Calculated properties

* Fe5Si3 (I4/mcm): DFT-r2SCAN (remark: metallic, and in good metals electrons carry most of the heat) bulk over shear modulus 1.73, longitudinal sound speed 7.06 km/s, transverse sound speed 4.03 km/s, mean sound speed 4.48 km/s, Debye temperature 594 K, minimum lattice thermal conductivity 1.7 W/(m K) [expt.: Fe5Si3 (P63/mcm): Debye temperature 423 K (calorimetric)]
* hexagonal Ta₂CrB₆ (P6/mmm): DFT-r2SCAN reflectance (450 nm) 54 %, reflectance (550 nm) 58 %, reflectance (633 nm) 62 %, reflectance (650 nm) 63 %